Simulation summary

Nb2PbS4 (space group R-3m) / r2SCAN+rVV10 / E_form -1.13 eV atom⁻¹
Cd3O2S (space group Cc) / DFT (r2SCAN) / E_form -1.02 eV atom⁻¹